With rev-vdW-DF2, we obtain for the band of the O-H stretch of OH bonded to Hf and Si (one mode per cell) at the reacting site after the step Hf-O-H* + Hf(NMe2)4 → Hf-O-Hf(NMe2)3* + HNMe2 (earlier: HfCl4 binds at O-H and loses Cl as HCl, then H2O replaces the grafted group's Cl with OH, releasing HCl (three times)) on α-cristobalite SiO2(101) surface with 4.9 single silanol groups per nm² (A_cell = 1.6 nm²) (remark: the product may have lower forms) a mean length of the bonds involved in the stretch of 0.985 Å.
With r2SCAN+rVV10, we obtain for the band of the Mo-O stretch of O bonded to Mo (one mode per cell) at the reacting site after the step MoO2Cl* → MoO2* + Cl* (earlier: MoO2Cl2 dissociates at its bond to Cl) on bare Ru(0001) surface (A_cell = 1.0 nm²) (remark: the product may have lower forms) a mean length of the bonds involved in the stretch of 1.699 Å and a k∥ (Cartesian, interatomic, along the bond) of 44.1 eV/Å².